DFT results

Within r2SCAN, an O atom (bonded to 2 In and 1 Zn; 3.70 Å from the defect) at interstitial H (charge -1; as a hydroxyl; nearest metals Ga at 2.4 Å, Zn at 2.6 Å, In at 2.8 Å, Zn at 3.3 Å and Zn at 3.4 Å) in underdense amorphous InGaZnO₄ of density 4.75 g/cm³ (remark: not checked against measurements; a learned potential made the glass; metals trap two of the electrons, and in HSE06 such forms are almost never as stable as charge +1; includes a lasting rearrangement of the glass; without the cell's charged background, about 0.2 eV higher per unit of positive charge; with the core hole its sign may differ) is found to have an initial-state contribution to the O 1s binding energy shift from the average over O atoms in the defect-free film of -0.77 eV and an O 1s binding energy shift in the initial-state approximation, relative to the same atom without the defect of -0.43 eV.